DFT results

hafnium zirconium titanium nitride (HfZrTi4N6) [C2/m, No. 12], neutral Hf-on-Ti antisite (HfTi) (site 1 of 2), supercell size: 24 atoms, reference: pure elements | DFT (r2SCAN) (remark: doubtful) | E_form 0.16 eV
β-Si3N4, C incorporated on the N sublattice (CN) (site 1 of 2), substituted fraction x = 1/16 | optB86b-vdW (remark: doubtful) | calculated largest energy gap near the Fermi level 2.616 eV; vs expt.: undoped Si3N4 (amorphous): band gap = 5.0 eV (298 K)
3C-SiC, (110) slab, hydrogen-terminated film, 4.6 Å thick | PBE+D3(BJ) | conduction band minimum below the vacuum level 2.56 eV
MgHg2STe2 [P3m1, No. 156] | DFT (r2SCAN) | cell parameter a 4.486 Å | lattice constant c 10.83 Å
CaAl2Si2-type BaCd2As2 [P-3m1], (10-11) surface, 10.6 Å film | DFT (r2SCAN) (remark: doubtful: it includes the strain energy of another functional's geometry) | specific surface energy 0.39 J/m2
Ag-Cu-Al compound Ag2CuAl2, (001)-oriented film, t_film ≈ 9 Å, surface ∥ parent {110}_tet | DFT (PBEsol) | vacuum work function 4.25 eV
Mg4SnGeSi2N8 [P1], neutral Si vacancy (site 1 of 2), 32-atom cell | BLYP | net μ_spin per cell 2 μB | largest on-site spin moment 0.519 μB
WTeS [Cm, No. 8] | DFT (PBE) (remark: doubtful: it includes the strain energy of another functional's geometry) | formation energy referenced to the R3m phases of WS2 and WTe2 16.30 meV atom⁻¹
tin cadmium fluoride (SnCd2F6) [I4/mmm, No. 139], (100) slab, d_slab = 5.9 Å | DFT (PBE) | specific surface energy 0.34 J/m2
θ-Al2O3, (100) slab, d_slab = 17.4 Å | rigid-ion Morse (force field) | specific surface energy 1.73 J/m2; vs expt.: Al2O3 (phase not stated): mean surface energy = 0.905 J/m² (polycrystal)
PtGe2 [Pnnm], As substituting for Ge, 1 in 16 | DFT (PBE) (remark: doubtful: it includes the strain energy of another functional's geometry) | substitutional energy -0.07 eV
L12 AlCu3, Cd incorporated on the Cu sublattice (CdCu), substituted fraction x = 1/24 | DFT (PBE) | substitutional energy 0.85 eV
InGaAl2As2Sb2 [Fmm2, No. 42] | PBE+D3(BJ) (remark: doubtful: the gap is so narrow that the bands may be inverted) | CBM effective mass 0.12 m₀
B2 SiRu | PET-OMat-S (machine-learned potential) | volume per atom 12.7 Å3/atom
Ge3Si3N8 [P-6, No. 174], neutral N-on-Ge antisite (NGe), supercell size: 28 atoms, reference: pure elements | DFT (PBE) (remark: doubtful: it includes the strain energy of another functional's geometry) | E_form 6.89 eV
TiSi [Pnma], under +2.4% of biaxial strain in the (100) plane | DFT (PBE) | N(E) within ~0.4 eV of E_F 0.434 states/eV per atom